When Nb<sub>2</sub>Si<sub>10</sub>TaW<sub>2</sub>(010) surface (space group Fmmm) (slab thickness = 8.0 Å) is calculated with DFT-PBEsol, the work function is 4.33 eV.
When a neutral Al vacancy (4-fold site) in InAl2B3N6 (space group Cm) (36-atom cell) is calculated with DFT-r2SCAN (remark: doubtful: the moment doesn't fit the electron count, so bands are partly filled on this k-mesh), the net spin moment of the cell is 2.333 μB and the largest spin moment on one atom is 0.479 μB.
When Al<sub>4</sub>CoPt<sub>2</sub> (space group R-3m) is calculated with DFT-r2SCAN, the density of states within about 0.4 eV of the Fermi level is 0.208 states/eV per atom.
When the (110) surface of YInBi2 (space group P4/mmm) (8.8 Å film) is calculated with DFT-PBEsol, the work function is 3.84 eV.
We ran v2-sregTM on BaO<sub>6</sub>Ru<sub>2</sub>(11-20) surface (space group P-31m) (slab thickness = 10.6 Å) and found that its work function is 4.96 eV.
When BiCsSn(10-10) surface (space group P6<sub>3</sub>mc) (slab thickness = 11.9 Å) is calculated with N12, the work function is 2.61 eV.
When F<sub>2</sub>NiPt(11-20) surface (space group R-3m) (slab thickness = 8.4 Å) is calculated with DFT-r2SCAN, the largest spin moment on one atom is 1.734 μB.
When a zinc atom occupying an aluminum lattice site (site 2 of 4) in Al<sub>7</sub>As<sub>5</sub>P<sub>2</sub> (space group I-4m2) (sublattice concentration 1/14) is calculated with DFT-r2SCAN, the substitution energy is 1.56 eV.
When AgAuLaPd(11-20) surface (space group R3m) (slab thickness = 9.2 Å) is calculated with r²SCAN+SOC, the work function is 3.86 eV.
When CoFe<sub>2</sub>Ni<sub>4</sub> (space group R3m) is calculated with DFT-r2SCAN, the formation energy is 0.00 eV per atom.
When Zr substituting for Nb in Heusler NbCo2Al (space group Fm-3m) (1 in 8) is calculated with DFT-PBEsol, the substitution energy is -0.45 eV.
We ran DFT (LDA) on W substituting for Ta in D022 TaAl3 (space group I4/mmm) (1 in 9) (remark: doubtful: it includes the strain energy of another functional's geometry) and found that its substitution energy is 0.76 eV.
When Al<sub>2</sub>Co<sub>2</sub>IrNiTi<sub>2</sub> (space group P-4m2) is calculated with DFT-PBEsol, the volume is 12.6 Å³ per atom.
We ran DFT-r2SCAN on a manganese atom occupying a titanium lattice site (site 6 of 6) in CNTi<sub>2</sub> (space group P3m1) (sublattice concentration 1/24) and found that its lattice constant a is 3.029 Å, its lattice constant c is 14.85 Å, its mean distance from the doped site to its 6 nearest neighbours is 2.172 Å and its change in volume per atom is 0.304 %.
When AgK<sub>2</sub>Li<sub>3</sub>O<sub>8</sub>V<sub>2</sub> (space group P-4) is calculated with DFT-PBEsol, the energy of mixing from KAg2VO4 and KLi2VO4 in the I-42m structure is -3.485 meV/atom.
When a carbon atom occupying a nitrogen lattice site in BaNPd (space group P4<sub>2</sub>/mmc) (sublattice concentration 1/8) is calculated with DFT-r2SCAN, the lattice constant a is 3.915 Å, the lattice constant c is 8.284 Å, the mean distance from the doped site to its 2 nearest neighbours is 1.905 Å and the change in volume per atom is 0.658 %.